Formula, Case, Theory, Remark, Result
bare MgO(100), "Al atom (in C2H6Al; bonded to 2 C, and to 2 O and 2 Mg of the surface) of the adsorbed product of the step AlMe3 → AlMe2* + Me*, coverage 0.71 per nm²", PBEsol ΔSCF on r²SCAN+rVV10 geometries, not checked against measurements; the product may have lower forms, core-level shift (CLS) of Al 2p3/2 relative to aluminum coordinated to 3 C in the free AlMe3 molecule -1.98 eV
amorphous Ga-Zn mixed oxide with a molar Ga-to-Zn ratio of 1:2, "Zn atom (bonded to 4 O; 3.17 Å from the defect) at an O vacancy holding two H (charge 0; as two H on metals; the missing O was bonded to 2 Ga and 1 Zn; nearest metals Zn at 1.7 Å, Ga at 2.3 Å, Ga at 2.3 Å, Zn at 3.4 Å and Ga at 3.4 Å)", HSE06 on r²SCAN geometries, such values missed their lab check; a learned potential made the glass, QCC C_Q for Zn-67 -17.5 MHz
"SiHI2(ads) → SiI2(ads) + H(ads) on Mo3Si(110) (Si termination, Si precoverage 11.8 nm⁻²)", supercell area of 1.35 nm², r²SCAN+rVV10//rev-vdW-DF2, the same calculation in rev-vdW-DF2 missed its lab check on clean surfaces' barriers, "forward barrier Ea,fwd, referenced to the adsorbed reactant 0.90 eV; ΔΔE_TS (covered − clean, each vs. gas phase) 1.04 eV"
Pmc21 MgZnO2 doped with 2.6×10^21 cm^-3 Ce on Zn sites (12.5% substitution), "ordered alloy, neutral dopants in a periodic supercell, undoped r2SCAN lattice parameters, without SOC", HSE06 on r²SCAN geometries, not checked against measurements; one dopant per cell can't show mixed charge states, ratio of free-electron concentration to dopant concentration 1